DFT results

Within r2SCAN with HSE06 band edges, an interstitial As atom in Al7BN8 in Cm (alloy with an ordered atomic arrangement) (remark: a lower state may be missing; a further charge may be stable) is found to have an upper limit of the stable charge-state range of 3 e.

Within scalar-relativistic CCSD(T), the isolated neutral Sc–Co diatomic system (ΔE = E_pair − ΣE_atom, lowest electronic state identified) (remark: not checked against measurements) is found to have an energy relative to the separated atoms at R = 1.1 Å of 30.55 eV, an energy relative to the separated atoms at R = 1.2 Å of 16.14 eV, an energy relative to the separated atoms at R = 1.3 Å of 7.564 eV, an energy relative to the separated atoms at R = 1.4 Å of 2.698 eV, an energy relative to the separated atoms at R = 1.5 Å of 0.096 eV and an energy relative to the separated atoms at R = 1.6 Å of -1.159 eV.

Within ωB97M-V//ωB97X-D3(BJ), H⁺ fragment ion production via e⁻ + SbHBr2 → SbBr2 + H⁺ + 2e⁻ in the gas phase (remark: not checked against measurements) is found to have a minimum energy thermochemically required for the reaction at 0 K of 16.00 eV.

Tetrakis(dimethylamido)hafnium adsorbed on a full inhibitor layer of pyrrole (bound by pyrrole → C4H4N* + ½ H2; 4.0 per nm²) on bare Cu(111) (1.48 nm² cell) was studied in transition-state theory on r2SCAN+rVV10 (remark: not checked against measurements; with estimated vibrations), where its Arrhenius Ea for molecular desorption at 250 °C equals 0.71 eV, its log10 of the desorption prefactor of the molecularly adsorbed species in s⁻¹ at 250 °C equals 19.1, its 150 °C rate constant for desorption as the intact molecule, as log10(k/s⁻¹) equals 10.6 and its 250 °C rate constant for desorption as the intact molecule, as log10(k/s⁻¹) equals 12.2.

wurtzite AlN with Ca on 12.5% of the cation sites and Ti on 12.5% of the cation sites (stress-free, one quasi-random Al36Ca6Ti6N48 cell, uniform polarization reversal through the layered hexagonal structure) was studied in DFT (LDA) (remark: not checked against measurements), where its polarisation switching barrier equals 122.1 meV per formula unit, its energy of the polarization-reversed state with respect to the starting state, for a fixed dopant arrangement equals -5.2 meV per formula unit and its spontaneous polarisation along c, taken as half the switched charge equals 122.7 μC/cm2.

Within DFT (r2SCAN), an O atom (bonded to 3 In and 1 Zn; 3.55 Å from the defect) at interstitial H (charge -1; as a hydroxyl; nearest metals In at 2.6 Å, In at 2.6 Å, Zn at 2.7 Å, In at 2.8 Å and In at 2.8 Å) in amorphous In-Ga-Zn oxide (In:Ga:Zn = 4:1:1) (remark: not checked against measurements; a learned potential made the glass; metals trap two of the electrons, and in HSE06 such forms are almost never as stable as charge +1; without the cell's charged background, about 0.2 eV higher per unit of positive charge; with the core hole its sign may differ) is found to have an initial-state ΔBE(O 1s) vs. the O mean in the defect-free film of -0.68 eV and an O 1s binding energy shift in the initial-state approximation, relative to the same atom without the defect of -0.48 eV.

the (30-32)[1-210] symmetric tilt grain boundary in hcp Zr was studied in DFT (r2SCAN) (remark: r2SCAN puts another bulk phase lower; a lower structure may exist; may depend on the cell's size), where its radius of the largest empty sphere, measured to the nearest atom center equals 2.29 Å.

Within rev-vdW-DF2, atomic Cl adsorbed on Co/Si-terminated CoSi(100) precovered with 20.5 Co per nm² (1.17 nm² of surface per periodic cell) (remark: this method missed its lab check on clean surfaces) is found to have an adsorption energy, with more negative values meaning stronger binding of -3.95 eV and an adsorption energy relative to that on the clean surface (positive = destabilized) of -0.49 eV.

Within ωB97X-D3(BJ), gaseous OsI (name: osmium monoiodide) is found to have a zero-point energy of 0.015 eV and a harmonic vibrational wavenumber of 235 cm-1.

Within r2SCAN with semicore states, an In atom (bonded to 6 O at 2.04 to 2.47 Å) in amorphous indium-gallium oxide (3:1 In:Ga) (pristine, quenched model 2) (remark: such values missed their lab check, which had only other elements; a learned potential made the glass) is found to have a ¹¹⁵In nuclear quadrupole coupling constant (C_Q) of 336 MHz.

Within DFT (r2SCAN), the migration of a lattice Si atom into a neighboring V_Si site in tantalum disilicide in P6222 (migration path of 2.62 Å, initial-to-final site vector (0.32, 0.63, 0) in crystal coordinates) (remark: not checked against measurements) is found to have an energy barrier Eb of 0.68 eV.

A free-standing 2.96 nm thick (100) film of TiN in Fm-3m (14 atomic layers) was studied in PBEsol on rescaled r2SCAN geometries (remark: this method missed its lab check on elements' work functions), where its work function Φ equals 2.97 eV.

Within PBE0-D3(BJ)//ωB97X-D3(BJ), gaseous CoHCl(CO)2(NO) (remark: spin-contaminated) is found to have a singlet–triplet splitting E(T) − E(S) of 39.7 kJ mol⁻¹.

Within r2SCAN+rVV10, a 5-layer stack of MoS2 in AbA BcB CaC BcB CbC stacking (atomic planes listed from the bottom, A/B/C for anions and a/b/c for cations) (remark: not checked against measurements) is found to have an avg. ESP at layer 2 atoms minus avg. ESP at layer 1 atoms (bottom-up numbering) of -47.1 mV, a sheet density of electrons donated by layer 1 to layer 2 above of 1.69 ×10¹² cm⁻², an avg. ESP at layer 3 atoms minus avg. ESP at layer 2 atoms (bottom-up numbering) of -55.1 mV, a sheet density of electrons donated by layer 2 to layer 3 above of 1.79 ×10¹² cm⁻², an avg. ESP at layer 4 atoms minus avg. ESP at layer 3 atoms (bottom-up numbering) of 53.9 mV and a sheet density of electrons donated by layer 3 to layer 4 above of -1.78 ×10¹² cm⁻².

An O atom (neighbours Ga at 1.88 Å (which has 5 O), Ga at 1.91 Å (6 O), Ga at 1.94 Å (4 O); 2.69 Å from the defect) at an O vacancy (charge +1; the missing O was bonded to 3 Ga; nearest metals Ga at 1.7 Å, Ga at 1.7 Å, Ga at 2.5 Å, Ga at 3.1 Å and Ga at 3.1 Å) in Ga2O3 in the amorphous phase was studied in LAK on r2SCAN geometries (remark: not checked against measurements; a learned potential made the glass; this form is never the stable one in HSE06), where its ¹⁷O Fermi contact term equals -113 MHz, its principal ¹⁷O hyperfine coupling constant of smallest magnitude equals -95.0 MHz, its oxygen-17 principal hyperfine parameter A of intermediate magnitude equals -95.0 MHz and its largest-magnitude principal value of the ¹⁷O hyperfine tensor equals -148 MHz.

the reaction Ir(C2H4)2Cp(g) + 1/4 CH3OH(g) → Ir(s) + CpH(g) + 2 C2H4(g) + 1/4 CO(g) was studied in optB88-vdW//rev-vdW-DF2 (remark: this method missed its lab check, putting depositions too far uphill), where its reaction energy from total electronic energies equals 0.22 eV, its Gibbs free energy of reaction at 200 °C and 1 bar partial pressure of each gas equals -1.44 eV, its Gibbs free energy of reaction at 300 °C and 1 bar partial pressure of each gas equals -1.76 eV and its Gibbs free energy of reaction at 400 °C and 1 bar partial pressure of each gas equals -2.07 eV.